Within r2SCAN+rVV10, a surface W atom (bonded to H and 10 W; level with the adsorbate-free surface's top heavy atom; one of 2 alike) beside reacted trisilylamine (split into H8NSi3 (on W) and H (on W)) on uncovered (110) face of tungsten (surface coverage 0.88 nm⁻²) (remark: other products may be lower) is found to have a bond length d(W-H) of 2.05 angstrom, a smallest bonded W–W distance of 2.69 angstrom and an upper end of the W–W bond-length range of 3.17 angstrom.